Cu2PtWO6 [R-3, rhombohedral] by PBEsol → unit-cell edge length a 5.168 angstrom, lattice constant c 13.65 angstrom
W3MoSi8 [Cmmm, orthorhombic], point defect As_{Si} (next to 1 Mo, 5 Si and 4 W), 1 in 24 by PBE → unit-cell edge length a 4.573 angstrom, unit-cell parameter b 7.886 angstrom, lattice constant c 9.148 angstrom, ⟨dNN⟩ (dopant site, 10-fold coordination) 2.665 angstrom, ΔV/V (per-atom volumes) 0.687 %
BiSb3SeTe5 [Cm, monoclinic] by PBE+D3(BJ) → unit-cell edge length a 7.379 angstrom, unit-cell parameter b 4.261 angstrom, lattice constant c 19.90 angstrom, crystallographic density Dx 6.907 g/cm³, average nearest-neighbor distance 3.021 angstrom, average bond length from Se to its 6 closest atoms 3.042 angstrom
MoReS4 [Cm, monoclinic] by PBE+D3(BJ) → unit-cell edge length a 12.15 angstrom, unit-cell parameter b 3.119 angstrom, lattice constant c 5.462 angstrom, crystallographic density Dx 6.661 g/cm³, average nearest-neighbor distance 2.386 angstrom, lattice parameter β (conventional cell) 98.74 deg
WRe [Cmmm, orthorhombic], point defect Mn_{W}, 25% Mn by PBEsol → unit-cell edge length a 3.074 angstrom, unit-cell parameter b 4.385 angstrom, lattice constant c 4.374 angstrom, ⟨dNN⟩ (dopant site, 8-fold coordination) 2.675 angstrom, ΔV/V (per-atom volumes) -2.914 %
ScAlO3 [R32], F substituting for O (next to 2 Al), 8.33% F by PBE → unit-cell edge length a 5.171 angstrom, lattice constant c 13.64 angstrom, ⟨dNN⟩ (dopant site, 2-fold coordination) 2.091 angstrom, ΔV/V (per-atom volumes) 1.809 %
TiO2 [P3_121, trigonal], point defect F_{O}, 1 in 18 by r2SCAN → unit-cell edge length a 5.734 angstrom, lattice constant c 6.292 angstrom, ⟨dNN⟩ (dopant site, 2-fold coordination) 1.941 angstrom, ΔV/V (per-atom volumes) 0.917 %
ScTaO4 [Pc, monoclinic] by PBEsol → unit-cell edge length a 5.011 angstrom, unit-cell parameter b 5.073 angstrom, lattice constant c 5.141 angstrom, crystallographic density Dx 7.463 g/cm³, average nearest-neighbor distance 1.998 angstrom, lattice parameter β (conventional cell) 99.27 deg
Mg3Ag13 [P4mm, tetragonal] by PBEsol → unit-cell edge length a 4.064 angstrom, lattice constant c 16.31 angstrom
Ti3CN2 [P-3m1, trigonal] by PBEsol → unit-cell edge length a 2.995 angstrom, lattice constant c 7.332 angstrom
Mg2CoO4 [Fd-3m, cubic] by PBE → unit-cell edge length a 8.407 angstrom
CuSi2P3 [P3m1, trigonal] by PBE → unit-cell edge length a 3.742 angstrom, lattice constant c 9.067 angstrom
Zn2SeTe [P-4m2, tetragonal], point defect Sb_{Te}, 1 in 8 by PBEsol → unit-cell edge length a 4.138 angstrom, lattice constant c 5.859 angstrom, ⟨dNN⟩ (dopant site, 4-fold coordination) 2.553 angstrom, ΔV/V (per-atom volumes) -0.182 %
Ga4Al2P5N [C2], Pb substituting for Al, 1 in 6 by r2SCAN → unit-cell edge length a 5.349 angstrom, unit-cell parameter b 15.87 angstrom, lattice constant c 5.341 angstrom, ⟨dNN⟩ at the dopant site 2.459 angstrom, ΔV/V (per-atom volumes) 2.645 %
Fe3Ni2 [C2/m, monoclinic] by PBEsol → unit-cell edge length a 11.48 angstrom, unit-cell parameter b 3.974 angstrom, lattice constant c 2.422 angstrom, crystallographic density Dx 8.680 g/cm³, average nearest-neighbor distance 2.399 angstrom, lattice parameter β (conventional cell) 99.39 deg
AlGaZnO4 [Imma, orthorhombic] by r2SCAN → unit-cell edge length a 5.760 angstrom, unit-cell parameter b 5.835 angstrom, lattice constant c 8.220 angstrom, crystallographic density Dx 5.436 g/cm³, average nearest-neighbor distance 1.932 angstrom, average bond length from Zn to its 4 closest atoms 1.961 angstrom
InGaSe2 [R3m, rhombohedral] by PBE+D3(BJ) → unit-cell edge length a 3.897 angstrom, lattice constant c 24.32 angstrom
Li2GaAlO4 [C2/m, monoclinic] by PBE → unit-cell edge length a 9.796 angstrom, unit-cell parameter b 2.885 angstrom, lattice constant c 5.015 angstrom, crystallographic density Dx 4.150 g/cm³, average nearest-neighbor distance 1.993 angstrom, lattice parameter β (conventional cell) 99.67 deg
B2 NiAl [Pm-3m], Mn substituting for Al, 1 in 16 by PBE → unit-cell edge length a 2.894 angstrom, ⟨dNN⟩ (dopant site, 8-fold coordination) 2.523 angstrom, ΔV/V (per-atom volumes) 0.104 %
RuCuAl4 [R-3m, rhombohedral] by LDA → unit-cell edge length a 4.048 angstrom, lattice constant c 20.14 angstrom
GaSb by PBE → unit-cell edge length a 6.216 angstrom, crystallographic density Dx 5.295 g/cm³, average nearest-neighbor distance 2.692 angstrom, average bond length from Sb to its 4 closest atoms 2.692 angstrom [observed: a = 6.096 Å (zincblende, 298 K), density 5.619 g/cm³ (single crystal, 293 K)]
Y2ScInN4 [R3m, rhombohedral], point defect O_{N} (next to 3 Sc and 3 Y), 6.25% O by PBEsol → unit-cell edge length a 3.343 angstrom, lattice constant c 32.29 angstrom, ⟨dNN⟩ (dopant site, 6-fold coordination) 2.387 angstrom, ΔV/V (per-atom volumes) -0.367 %
TiAlO3 [R3c] by LDA → unit-cell edge length a 4.913 angstrom, lattice constant c 13.20 angstrom, crystallographic density Dx 4.436 g/cm³, average nearest-neighbor distance 1.880 angstrom, shortest nearest-neighbor distance 1.854 angstrom
ZrSiC2 [R3m, rhombohedral] by PBEsol → unit-cell edge length a 3.286 angstrom, lattice constant c 16.89 angstrom